Calculated properties

r2SCAN+SOC run on CaHf2Ir2 in I4/mmm, Sc substituting for Hf, 1 in 10 finished: density of states N(E) averaged over approximately E_F ± 0.4 eV = 0.551 states/eV per atom
DFT-HSE06 run on orthorhombic Ca2Al3 in Fdd2, (100) slab, 10.1 Å film finished: calculated band gap = 0.00 eV
optPBE-vdW run on orthorhombic SiSSe in Cmmm, indium-for-silicon substitution (In_Si), 1 in 8 finished: calculated widest gap in the density of states around E_F = 1.477 eV, calculated HOMO-LUMO energy gap ΔE_HL = 0.000 eV
DFT-PBEsol run on tetragonal Ru2PtCuAl2 in P4/mmm, (110) slab, 6.4 Å film finished: density of states N(E) averaged over approximately E_F ± 0.2 eV = 1.138 states/eV per atom
BLYP run on YZrPSe in R3m, neutral Se interstitial, 28-atom cell, from the pure elements (remark: doubtful: it includes the strain energy of another functional's geometry) finished: formation energy E_f = 3.67 eV
DFT-r2SCAN run on tetragonal Zr2InAl in P4/mmm, (110) slab, 6.5 Å film finished: mean nearest-neighbour distance = 2.984 Å, film thickness t from the outermost nuclear positions = 4.483 Å, separation of the closest pair of atoms = 2.902 Å
DFT-PBEsol run on trigonal SnSiGe2 in P3m1 finished: length of lattice vector a = 4.109 Å, unit cell dimension c = 13.56 Å
rev-vdW-DF2 run on WMoS2Se2 in C2/m, sheet, 2 layers finished: valence band maximum below the vacuum level = 5.97 eV
MGGAC run on trigonal SrPtWO6 in P312, neutral oxygen vacancy (V_O), 27-atom cell finished: calculated widest gap in the density of states around E_F = 2.519 eV, calculated HOMO-LUMO energy gap ΔE_HL = 2.519 eV
MS-PBEl run on MgHg3SeTe3 in R3m (remark: doubtful: it includes the strain energy of another functional's geometry) finished: heat of formation = -0.38 eV per atom
DFT-r2SCAN run on cubic PtCu3 in Pm-3m finished: length of lattice vector a = 3.688 Å, density = 12.77 g/cc, mean nearest-neighbour distance = 2.608 Å, separation of the closest pair of atoms = 2.608 Å [measured: a = 3.717 Å (cubic)]
r2SCAN+rVV10 run on tetragonal Fr2AsCl5 in I4mm, tellurium-for-chlorine substitution (Te_Cl) (site 2 of 2), 1 in 20 (remark: doubtful: it includes the strain energy of another functional's geometry) finished: energy of substitution = 3.01 eV
HLE16 run on Cu2GeS2Te in Imm2, (100) surface, 3.9 Å film finished: calculated band gap = 1.20 eV
DFT-PBEsol run on cubic NH4At in P-43m finished: calculated band gap = 2.39 eV
DFT-r2SCAN run on K2VCl3F in Immm, Br substituting for Cl (next to 1 V), 1 in 15 (remark: not the ground state) finished: net spin magnetic moment per cell = 15 μB, largest single-site spin moment (m_max) = 2.376 μB
DFT-r2SCAN run on trigonal WMo2AlN4 in P3m1 finished: density of states N(E) averaged over approximately E_F ± 0.2 eV = 0.577 states/eV per atom
DFT-r2SCAN run on monoclinic Pd4GeSi3 in Pm, nickel-for-silicon substitution (Ni_Si) (site 3 of 3), 1 in 12 finished: length of lattice vector a = 5.676 Å, lattice parameter b = 3.320 Å, unit cell dimension c = 6.338 Å, mean distance between the dopant and its 8 nearest neighbours = 2.600 Å, volume change per atom = -1.180 %
DFT-HSE06 run on trigonal BaSn2Te3 in P-3m1, (11-20) slab, 9.2 Å film (remark: doubtful: it includes the strain energy of another functional's geometry) finished: surface energy = 0.22 J/m2
DFT-r2SCAN run on triclinic In2AlSb3 in P1, magnesium-for-aluminum substitution (Mg_Al), 1 in 6 finished: density of states N(E) averaged over approximately E_F ± 0.4 eV = 0.374 states/eV per atom
DFT-r2SCAN run on güggenite (MgCu2O3), fluorine-for-oxygen substitution (F_O) (5-fold site), 16.7% F finished: density of states N(E) averaged over approximately E_F ± 0.4 eV = 0.440 states/eV per atom
OFR2 run on UNCl in P4/nmm finished: largest single-site spin moment (m_max) = 1.947 μB
DFT-PBEsol run on PdTl2 in I4/mcm, Pt substituting for Pd, 1 in 8 finished: energy of substitution = 0.26 eV
DFT-r2SCAN run on tetragonal FeIr3 in P4/mmm, lutetium-for-iridium substitution (Lu_Ir) (site 1 of 2), 1 in 24 finished: density of states N(E) averaged over approximately E_F ± 0.4 eV = 0.903 states/eV per atom, net spin magnetic moment per cell = 0.001 μB, largest single-site spin moment (m_max) = 3.219 μB
DFT-PBEsol run on monoclinic Sc3Ir2Ga4 in C2/m, (110) slab, 7.8 Å film finished: calculated band gap = 0.00 eV